Formula	Symmetry	System	Method	Remark	Conduction-band effective mass [m_0]	measured
GeZr2O6	C2	-	mBJ	-	1.44	-
lithium silver fluoride (Li₂AgF₃)	P6₃/mcm	-	WC	-	0.66	-
Mg7ZnO8	P2/m	-	DFT (r2SCAN)	-	0.38	-
CaMg₂Bi₂ intermetallic	P-3m1	+1% (0001) biaxial strain	WC	-	0.04	-
O₂Si	P1	-1.2% (001) biaxial strain	DFT (PBEsol)	-	0.58	O2Si (amorphous): electron mass = 0.5 m_e (film, tunnelling effective mass, thermally grown thin oxide, Fowler-Nordheim tunnelling)
sodium silicide (NaSi)	C2/c	-	DFT (PBE)	doubtful	0.34	-
Cl₈SbTa	Cmmm	1 GPa	PBE+D3(BJ)	-	0.55	-
O₂Sc₂Se	I4/mmm	-	LDA (VWN)	-	3.21	-
aluminum gallium nitride (Al₂GaN₃)	I4/mmm	-	DFT (PBE)	-	0.46	-
Al₂As₃BiIn₂	Pm	-	DFT (r2SCAN)	-	0.04	-
Ge₂N₄Si	R3m	+1.5% (0001) biaxial strain	DFT (PBE)	-	0.40	-
NaNbO₂S	P4/mmm	-	DFT (PBEsol)	doubtful	0.24	-